Computed values

Within r²SCAN, Ta$_{4}$CoC$_{2}$ (space group Cmcm) is found to have a shear modulus of elasticity of 137 GPa and a modulus of elasticity in tension of 352 GPa.

BaIn$_{2}$Te$_{4}$ (space group Cccm) was studied in r²SCAN, where its shear modulus of elasticity equals 13 GPa and its modulus of elasticity in tension equals 32 GPa.

PdPtTe$_{3}$ (space group R$\bar{3}$m) was studied in r2SCAN+rVV10, where its shear modulus of elasticity equals 34 GPa and its modulus of elasticity in tension equals 87 GPa.

Ag$_{2}$MgSnTe$_{4}$ (space group I$\bar{4}$) was studied in r²SCAN, where its shear modulus of elasticity equals 13 GPa and its modulus of elasticity in tension equals 35 GPa.